| compound | case | method | remark | result |
|---|---|---|---|---|
| gas-phase insertion WH2Cp2 + SiH2 → WH(SiH3)Cp2 | - | ωB97M-V//ωB97X-D3(BJ) | this method missed its lab check on activation energies | Δ‡H at 298 K (singlet PES, referenced to separated reactants) -62.1 kJ/mol |
| gas-phase reaction CoCp(CO) + SiH3OH → CoH(OSiH3)Cp(CO) | second reactant: a molecular model of a lone silanol, in its smallest model; surface modeled: silica | PW6B95-D3(BJ)//ωB97X-D3(BJ) | not checked against measurements | activation enthalpy ΔH‡ at 298 K for the triplet pathway from isolated reactants 123.3 kJ/mol |
| gas-phase reaction In(NEtMe)3 → In(NHMe)(NEtMe)2 + C2H4 | - | ωB97M(2)//PBE0-D3(BJ) | not checked against measurements | one-step enthalpic barrier at 298 K 258.2 kJ/mol |
| gas-phase oxidative addition Ir(EtCp) + CH3OH → IrH(CH3O)(EtCp) | - | r2SCAN-D4//ωB97X-D3(BJ) | the same calculation in ωB97M-V missed its lab check on activation energies; strong spin-orbit coupling is left out | Δ‡H at 298 K (singlet PES, referenced to separated reactants) -86.7 kJ/mol |
| gas-phase reaction Ru(chd)(CO)2 + Si(OH)3(Si(OH)3) → Ru(Si(OH)3)2(chd)(CO)2 | second reactant: a molecular model of an oxygen vacancy, which is an Si-Si bond; surface modeled: silica; chd: 1,3-cyclohexadiene | PW6B95-D3(BJ)//ωB97X-D3(BJ) | not checked against measurements | Δ‡H at 298 K (singlet PES, referenced to separated reactants) -24.3 kJ/mol |
| Si(CH3)4 + AlH3 → SiH(CH3)3 + AlH2(CH3) (gas-phase ligand exchange) | - | PW6B95-D3(BJ)//ωB97X-D3(BJ) | not checked against measurements | Δ‡H at 298 K (singlet PES, referenced to separated reactants) 79.5 kJ/mol |
| gas-phase reaction P(NHtBu)3 → P(NH2)(NHtBu)2 + Me2C=CH2 | - | ωB97M(2)//PBE0-D3(BJ) | not checked against measurements | one-step enthalpic barrier at 298 K 285.8 kJ/mol |
| addition channel of the gas-phase OsO4 + HCl reaction leading to OsO3(OH)Cl | - | r2SCAN-D4//ωB97X-D3(BJ) | not checked against measurements | Δ‡H at 298 K (singlet PES, referenced to separated reactants) 68.4 kJ/mol |
| the gas-phase reaction Si(OCH3)3(CH2CH2CH3) + cyclo[OSiH2OSiH2OSiH2OSiH2] → Si(OCH3)2(CH2CH2CH3)(OSiH2OSiH2OSiH2OSiH2OCH3) | second reactant: a molecular model of a siloxane ring of four Si; surface modeled: silica | r2SCAN-D4//ωB97X-D3(BJ) | not checked against measurements | Δ‡H at 298 K (singlet PES, referenced to separated reactants) 77.1 kJ/mol |
| gas-phase silyl group transfer between SiCl(CH3)3 and SiH4 producing CH3Si(CH3)2SiH3 and HCl | - | ωB97M-V//ωB97X-D3(BJ) | not checked against measurements | Δ‡H at 298 K (singlet PES, referenced to separated reactants) 248.9 kJ/mol |
| gas-phase reaction AlEt2Cl + HF → AlEtFCl + C2H6 | - | ωB97M(2)//PBE0-D3(BJ) | not checked against measurements; the reactants first form a complex; the barrier from the reactants' complex may be much higher | one-step activation enthalpy at 298 K relative to the separated reactants -16.6 kJ/mol |
| the gas-phase protolysis ZnCl2 + HI → ZnClI + HCl | - | r2SCAN-D4//ωB97X-D3(BJ) | the same calculation in ωB97M-V missed its lab check on activation energies | Δ‡H at 298 K (singlet PES, referenced to separated reactants) -19.2 kJ/mol |